Simulation summary

| Crystal | Space group | Case | Method | Remark | Result |
|---|---|---|---|---|---|
| Sr₂YAg₅S₆ | C2/m | Cd atom occupying an Ag lattice site (Cd_{Ag}), atomic position 4i: 0.35, 0, 0.04 | r²SCAN with HSE06 band edges | - | N_unpaired (q = +1) 0.00; N_unpaired (q = 0) 1; N_unpaired (q = -1) 0.00 |
| SrCa2BiN | P4/mmm | Bi on N's site | r²SCAN+rVV10 with HSE06 band edges | - | N_unpaired (q = +1) 1; N_unpaired (q = 0) 0.00 |
| chalcopyrite BeSiN₂ | I4̄2d | Li atom occupying a Be lattice site (Li_{Be}) | r²SCAN with HSE06 band edges | further charges may be stable | N_unpaired (q = 0) 1; N_unpaired (q = -1) 0.00 |
| BaNb2O6 | C2221 | O vacancy, site 8c at -0.0 0.16 0.61 | r²SCAN with HSE06 band edges | further charges may be stable; The perfect crystal gains by a distortion that a defect or a carrier set off in another calculation, so it is probably unstable at 0 K, and these numbers are for the undistorted form | N_unpaired (q = +2) 0.00; N_unpaired (q = +1) 1 |
| TiSi₂O₆ | C2/c | Al atom occupying a Ti lattice site (Al_{Ti}) | r²SCAN with HSE06 band edges | - | N_unpaired (q = +1) 0.00; N_unpaired (q = 0) 1; N_unpaired (q = -1) 0.00 |
| 1T-PtS₂ | - | N atom occupying a S lattice site (N_{S}) | r²SCAN+rVV10 with HSE06 band edges | - | N_unpaired (q = 0) 1; N_unpaired (q = -1) 0.00 |
| MgSiAsP | I2₁2₁2₁ | P vacancy (V_{P}) | r²SCAN with HSE06 band edges | further charges may be stable | N_unpaired (q = +3) 0.00; N_unpaired (q = +1) 0.00; N_unpaired (q = 0) 1; N_unpaired (q = -1) 0.00 |
| magnesite (MgCO₃) | - | Li atom occupying a Mg lattice site (Li_{Mg}) | r²SCAN with HSE06 band edges | further charges may be stable | N_unpaired (q = 0) 1; N_unpaired (q = -1) 0.00 |
| SrBi2Nb2O9 | Cmc21 | Bi vacancy | r²SCAN with HSE06 band edges | - | N_unpaired (q = +3) 0.00; N_unpaired (q = +2) 1; N_unpaired (q = +1) 2; N_unpaired (q = -3) 0.00 |
| orthorhombic MgSiN₂ | Pna2₁ | native Si interstitial (Siᵢ) | r²SCAN with HSE06 band edges | - | N_unpaired (q = +4) 0.00; N_unpaired (q = +2) 0.00; N_unpaired (q = +1) 1; N_unpaired (q = 0) 0.00; N_unpaired (q = -1) 1; N_unpaired (q = -2) 0.00 |
| BaW2TeO9 | P21 | F on O's site, site 2a at 0.01 0.14 0.7 | r²SCAN with HSE06 band edges | - | N_unpaired (q = +1) 0.00; N_unpaired (q = 0) 1; N_unpaired (q = -1) 0.00 |
| monoclinic Y₄Al₂O₉ | - | Mg atom occupying an Y lattice site (Mg_{Y}), on the 4e position, fractional coordinates 0.41, 0.63, 0.06 | r²SCAN with HSE06 band edges | further charges may be stable | N_unpaired (q = +1) 0.00; N_unpaired (q = 0) 1; N_unpaired (q = -1) 0.00 |
| Ag₂ScInO₄ | P3̄m1 | Mg atom occupying a Sc lattice site (Mg_{Sc}) | r²SCAN with HSE06 band edges | further charges may be stable | N_unpaired (q = 0) 1; N_unpaired (q = -1) 0.00 |
| Ba2SrTeO6 | R-3 | Li on Sr's site | r²SCAN with HSE06 band edges | - | N_unpaired (q = +1) 0.00; N_unpaired (q = 0) 1; N_unpaired (q = -1) 0.00 |
| Hf₂ZrPt₄Sb₄ | I4̄2m | N atom occupying a Sb lattice site (N_{Sb}), on the 4e position, fractional coordinates 0, 0, 0.27 | r²SCAN with HSE06 band edges | further charges may be stable | N_unpaired (q = 0) 0.00; N_unpaired (q = -1) 1; N_unpaired (q = -2) 0.00 |
| HgCd₂S₃ | Cc | S on the Hg site (S_{Hg}) | r²SCAN+rVV10 with HSE06 band edges | further charges may be stable | N_unpaired (q = +2) 0.00; N_unpaired (q = +1) 1; N_unpaired (q = 0) 0.00 |